Calculated properties

1. Cr3GaHfSe8 [R3m], neutral Cr vacancy, 26-atom cell: r2SCAN+rVV10 calculated gap between the highest occupied and lowest unoccupied levels 0.000 eV
2. SnPb$_{3}$SeTe$_{3}$ [#25], neutral tellurium on the selenium site, 32-atom supercell: DFT (PBEsol) calculated gap between the highest occupied and lowest unoccupied levels 0.047 eV, calculated widest band gap in the vicinity of the Fermi level 0.278 eV
3. ordered Ga$_{0.125}$Al$_{0.875}$P [#111], neutral aluminum vacancy (site 2 of 4), 64-atom supercell: HISS calculated gap between the highest occupied and lowest unoccupied levels 1.333 eV, total spin magnetic moment of the cell 3 μB, highest spin magnetic moment among all atomic sites 0.407 μB
4. Nb$_{4}$Ta$_{2}$As$_{3}$P$_{3}$ [#5], neutral arsenic on the niobium site (site 3 of 3), 36-atom supercell: r2SCAN0 (remark: doubtful: the moment doesn't fit the electron count, so bands are partly filled on this k-mesh) calculated gap between the highest occupied and lowest unoccupied levels 0.000 eV, total spin magnetic moment of the cell 0.750 μB, highest spin magnetic moment among all atomic sites 0.219 μB
5. K2GeSe3 [P-1], Cl substituting for Se (site 1 of 3), 1 in 18: DFT (PBEsol) calculated gap between the highest occupied and lowest unoccupied levels 0.288 eV
6. OsLaRa$_{2}$O$_{6}$ [#225], neutral interstitial copper, 30-atom supercell: HSE06 hybrid DFT (remark: not the ground state) calculated gap between the highest occupied and lowest unoccupied levels 0.000 eV, total spin magnetic moment of the cell 8 μB, highest spin magnetic moment among all atomic sites 1.630 μB
7. Ge$_{4}$Si$_{3}$ [#8], neutral silicon vacancy (site 4 of 6), 42-atom supercell: HSE06 hybrid DFT calculated gap between the highest occupied and lowest unoccupied levels 0.000 eV
8. ZnVSrF$_{6}$ [#149], neutral interstitial copper, 27-atom supercell: HSE06 hybrid DFT (remark: doubtful: the k-mesh, or the interpolation on it, may be too coarse) calculated gap between the highest occupied and lowest unoccupied levels 0.078 eV
9. Ga$_{2}$PBi [#122], neutral phosphorus vacancy, 32-atom supercell: HSE06 hybrid DFT calculated gap between the highest occupied and lowest unoccupied levels 0.000 eV
10. GeClBr [#31], germanium-site antimony, 1 in every 8 substituted: HSE06 hybrid DFT calculated gap between the highest occupied and lowest unoccupied levels 0.987 eV, total spin magnetic moment of the cell 1 μB, highest spin magnetic moment among all atomic sites 0.466 μB
11. In$_{4}$NP$_{3}$ [#38], indium-site germanium (next to 4 P), 1 in every 16 substituted: TM calculated gap between the highest occupied and lowest unoccupied levels 0.000 eV
12. hexagonal tungsten disilicide, silicon-site manganese, 1 in every 18 substituted: r2SCAN+rVV10 (remark: doubtful: the moment doesn't fit the electron count, so bands are partly filled on this k-mesh) calculated gap between the highest occupied and lowest unoccupied levels 0.000 eV